Calculated properties

With r²SCAN, we obtain for trigonal SrAl2C2 (space group #164) (-1% biaxial strain in the (0001) plane) a lattice strain perpendicular to the (0001) planes of 0.352 %.

With r²SCAN, we obtain for hexagonal In2GaAlO6 (space group #187) (+2.4% biaxial strain in the (0001) plane) a lattice strain perpendicular to the (0001) planes of -2.220 %.

Calculations on BaCu2GeS4 (space group P3121) (+0.8% biaxial strain in the (0001) plane) with r²SCAN yield a lattice strain perpendicular to the (0001) planes of -0.601 %.

With r²SCAN, we obtain for Nb2GaC MAX phase (space group #194) (-1.5% biaxial strain in the (0001) plane) a lattice strain perpendicular to the (0001) planes of 1.452 %.

With r²SCAN, we obtain for hexagonal delafossite YCuO2 (+1% biaxial strain in the (0001) plane) a lattice strain perpendicular to the (0001) planes of -0.646 %.

Calculations on trigonal ordered Cd0.2Zn0.8Te (space group #156) (-1% biaxial strain in the (0001) plane) with r²SCAN yield a lattice strain perpendicular to the (0001) planes of 0.550 %.

With r²SCAN, we obtain for rhombohedral Sc2InAlN4 (space group #166) (-1.5% biaxial strain in the (0001) plane) a lattice strain perpendicular to the (0001) planes of 0.670 %.

With r2SCAN+D3(BJ), we obtain for trigonal ZrSn2S5Se (space group #156) (+0.8% biaxial strain in the (0001) plane) a lattice strain perpendicular to the (0001) planes of -0.529 %.

With r2SCAN+rVV10, we obtain for 2H-MoTe2 (-3% biaxial strain in the (0001) plane) a lattice strain perpendicular to the (0001) planes of 1.619 %.

With r²SCAN, we obtain for rhombohedral Mg4SnSe2Te3 (space group #160) (-1% biaxial strain in the (0001) plane) a lattice strain perpendicular to the (0001) planes of 0.690 %.

With HSE, we obtain for CdZnIn4O8 (space group R3m) (+0.8% biaxial strain in the (0001) plane) a lattice strain perpendicular to the (0001) planes of -0.741 %.

Calculations on hexagonal ordered Mg0.75Zn0.25O (space group #187) (-0.75% biaxial strain in the (0001) plane) with r²SCAN yield a lattice strain perpendicular to the (0001) planes of 0.570 %.

Calculations on trigonal ordered ZnS0.25Se0.75 (space group #156) (-1% biaxial strain in the (0001) plane) with r²SCAN yield a lattice strain perpendicular to the (0001) planes of 0.587 %.

With r²SCAN, we obtain for rhombohedral BeCdZn2S4 (space group #160) (-3% biaxial strain in the (0001) plane) a lattice strain perpendicular to the (0001) planes of 1.801 %.

Calculations on trigonal InAl2NAs2 (space group #156) (-0.5% biaxial strain in the (0001) plane) with r²SCAN yield a lattice strain perpendicular to the (0001) planes of 0.249 %.

Calculations on rhombohedral RuCo2Ni2 (space group #166) (+0.8% biaxial strain in the (0001) plane) with r²SCAN yield a lattice strain perpendicular to the (0001) planes of -0.489 %.

With r²SCAN, we obtain for trigonal MgZn2O3 (space group #156) (+4.5% biaxial strain in the (0001) plane) a lattice strain perpendicular to the (0001) planes of -3.346 %.

With r²SCAN, we obtain for trigonal HfNbSi2C4 (space group #156) (-2.25% biaxial strain in the (0001) plane) a lattice strain perpendicular to the (0001) planes of 1.351 %.

With r²SCAN, we obtain for trigonal NaLi2AcP2 (space group #164) (-1.5% biaxial strain in the (0001) plane) a lattice strain perpendicular to the (0001) planes of 0.785 %.

With r²SCAN, we obtain for rhombohedral ordered Sn0.5Ge2.5C (space group #160) (+1.5% biaxial strain in the (0001) plane) a lattice strain perpendicular to the (0001) planes of -0.430 %.

With r2SCAN+D3(BJ), we obtain for Hf3PtSe8 (space group P-3m1) (+0.8% biaxial strain in the (0001) plane) a lattice strain perpendicular to the (0001) planes of -0.515 %.

With r²SCAN, we obtain for rhombohedral Al5PBi2Sb2 (space group #160) (+1.6% biaxial strain in the (0001) plane) a lattice strain perpendicular to the (0001) planes of -0.775 %.

Calculations on rhombohedral InGa4P3Sb2 (space group #160) (+1.5% biaxial strain in the (0001) plane) with r²SCAN yield a lattice strain perpendicular to the (0001) planes of -0.674 %.

Calculations on Ba3V2O8 (space group R-3m) (-0.5% biaxial strain in the (0001) plane) with r²SCAN yield a lattice strain perpendicular to the (0001) planes of 0.347 %.

Calculations on hexagonal MoIr3 (space group #194) (+1.5% biaxial strain in the (0001) plane) with r²SCAN yield a lattice strain perpendicular to the (0001) planes of -0.934 %.

With r²SCAN, we obtain for rhombohedral ordered Si0.5Ge0.125Sn0.375 (space group #160) (-1% biaxial strain in the (0001) plane) a lattice strain perpendicular to the (0001) planes of 0.483 %.

With r²SCAN, we obtain for Zr2N2Te (space group P63/mmc) (-2% biaxial strain in the (0001) plane) a lattice strain perpendicular to the (0001) planes of 1.499 %.

With HSE, we obtain for CsPbCO3F (space group P-6m2) (+1% biaxial strain in the (0001) plane) a lattice strain perpendicular to the (0001) planes of -0.704 %.

With r²SCAN, we obtain for trigonal Ta2Nb2CN (space group #156) (+2% biaxial strain in the (0001) plane) a lattice strain perpendicular to the (0001) planes of -1.412 %.

Calculations on ScInS2 (space group P63/mmc) (-4.5% biaxial strain in the (0001) plane) with HSE yield a lattice strain perpendicular to the (0001) planes of 2.063 %.

With r²SCAN, we obtain for rhombohedral ordered AlP0.25As0.75 (space group #160) (+2% biaxial strain in the (0001) plane) a lattice strain perpendicular to the (0001) planes of -0.938 %.

Calculations on MgZnTe2 (space group R3m) (+0.75% biaxial strain in the (0001) plane) with r²SCAN yield a lattice strain perpendicular to the (0001) planes of -0.478 %.